Computed values

formula & symmetry & system & theory & calculated lowest direct bandgap [eV] \\
\hline
Ge2 N2 O1 & No. 44 & ε_biax = +2% in the (100) plane, all other strains zero & HSE06@PBE & 4.112 \\
Lu4 O14 Sn3 Zr1 & No. 166 & - & DFT (PBEsol) & 3.044 \\